First-principles data

With DFT (r2SCAN), we obtain for Ag2PdF4 (space group No. 14) a m_e* at 10° from [101] of 0.99 m₀, an electron effective mass m_e* along the b direction of 1.7 m₀ and a m_e* at 15° from [10−1] of 9.4 m₀. With DFT (r2SCAN), we obtain for GeSi2S6 (space group C2/c) an electron effective mass at 16° from the normal to the bc plane of 0.40 m₀, an electron effective mass m_e* along the b direction of 0.88 m₀ and an electron m* at 16° relative to the c axis of 1.4 m₀. With r²SCAN+rVV10, we obtain for AuScSnTe3 (space group No. 11) a m_e* at 15° from a of 0.23 m₀, an electron effective mass m_e* along the b direction of 0.37 m₀ and an electron effective mass at 15° from the normal to the ab plane of 1.6 m₀. Calculations on C16H13Br4N (space group No. 2) with r²SCAN+rVV10 yield a m_e* at 7° from [1−10] of 3.2 m₀, an electron effective mass at 16° from the normal to the ab plane of 17 m₀ and a m_e* at 16° from [110] of 19 m₀. Calculations on CsPtAtO6 (space group No. 149) with DFT (r2SCAN) yield a m_e* in the ab plane of 6.9 m₀ and a m_e* along c of 2.9 m₀. With DFT (r2SCAN), we obtain for BiCrO4Cl (space group No. 12) a m_e* at 9° from a of 2.2 m₀, an electron effective mass m_e* along the b direction of 3.0 m₀ and an electron effective mass at 9° from the normal to the ab plane of 18 m₀. With r²SCAN+rVV10, we obtain for (H3O)ClO4 (space group No. 14) a m_e* at 3° from a of 0.53 m₀, an electron effective mass m_e* along the b direction of 0.63 m₀ and an electron effective mass at 3° from the normal to the ab plane of 0.68 m₀. With r²SCAN+rVV10, we obtain for K2LiNp3S8 (space group P1) an electron effective mass along [110] of 1.4 m₀ and an electron effective mass along [1−10] of 5.6 m₀. Calculations on C18H26N2O14S2 (space group No. 2) with r²SCAN+rVV10 yield a m_e* at 14° from [110] of 4.8 m₀ and a m_e* at 19° from a of 14 m₀. With r²SCAN+U, we obtain for CrGeWO6 (space group P42nm) a m_e* in the ab plane of 2.6 m₀. Calculations on Hf(HPO3)2 (space group No. 147) with r²SCAN+rVV10 yield a m_e* in the ab plane of 0.76 m₀ and a m_e* along c of 2.6 m₀. With DFT (r2SCAN), we obtain for AgZnRuF6 (space group P-31c) a m_e* in the ab plane of 7.8 m₀. Calculations on ordered Rb0.5Li0.5CeS2 (space group No. 63) with r²SCAN+rVV10 yield an electron effective mass along a of 0.62 m₀, an electron effective mass m_e* along the b direction of 0.99 m₀ and a m_e* along c of 2.9 m₀. With r²SCAN+rVV10, we obtain for KSiSe3 (space group No. 2) an electron effective mass at 20° from the normal to the bc plane of 0.41 m₀, a m_e* at 19° from [1−10] of 1.2 m₀ and an electron effective mass at 16° from the normal to the ab plane of 4.3 m₀. Calculations on C10H14N2O3 (space group No. 2) with r²SCAN+rVV10 yield a m_e* at 5° from a of 5.9 m₀ and an electron effective mass at 14° from the normal to the ac plane of 30 m₀. Calculations on BaFeO2Br (space group No. 12) with r²SCAN+U yield an electron effective mass along a of 19 m₀ and an electron effective mass m_e* along the b direction of 23 m₀. With DFT (r2SCAN), we obtain for Y2(SO4)3 (space group No. 167) a m_e* in the ab plane of 7.3 m₀ and a m_e* along c of 4.3 m₀. Calculations on C6H8Ag5N3O11S2 (space group No. 12) with r²SCAN+rVV10 yield an electron effective mass m_e* along the b direction of 6.8 m₀, an electron effective mass along [101] of 7.1 m₀ and an electron m* at 25° relative to the c axis of 12 m₀. Calculations on BeGeSb2 (space group No. 122) with r²SCAN+rVV10 yield a m_e* in the ab plane of 0.25 m₀ and a m_e* along c of 0.50 m₀. With DFT (r2SCAN), we obtain for Ra2AgF6 (space group No. 64) an electron effective mass m_e* along the b direction of 3.1 m₀ and a m_e* along c of 3.8 m₀. With r²SCAN+U, we obtain for SrHgNiF6 (space group No. 163) a m_e* in the ab plane of 0.68 m₀ and a m_e* along c of 0.82 m₀. With r²SCAN+rVV10, we obtain for BaAg2Br4 (space group No. 122) a m_e* in the ab plane of 0.34 m₀ and a m_e* along c of 0.33 m₀. Calculations on Li2PbIrO6 (space group No. 146) with DFT (r2SCAN) yield a m_e* in the ab plane of 1.6 m₀ and a m_e* along c of 1.5 m₀. With DFT (r2SCAN), we obtain for Sc(SO4)(OH) (space group No. 15) an electron effective mass m_e* along the b direction of 1.9 m₀, an electron effective mass at 11° from the normal to the bc plane of 2.3 m₀ and an electron m* at 11° relative to the c axis of 4.6 m₀.